Compound & Symmetry & System & Method & Remark & Initial-state Au 4f binding-energy shift with respect to the Au_Si defect with charge -1 [eV] \\
\hline
diamond cubic Si & Fd$\bar{3}$m, no. 227 & pair made of substitutional Au and substitutional S ($\mathrm{Au_{Si}}$–$\mathrm{S_{Si}}$), charge -1, atom: Au with 3 Si at 2.34 Å and 1 S at 2.73 Å, part of the defect & r²SCAN ΔSCF & such values missed their lab check, which had only other elements; the reference defect: the ground state's spin is unsure; one k-point can split like atoms by about 0.3 eV; the frozen core may make Au's shifts too large & -1.09 \\